First-principles data

At the r²SCAN level, HOSeY(100) in #11 (20.6 Å film) shows a surface formation energy of 0.54 J m-2.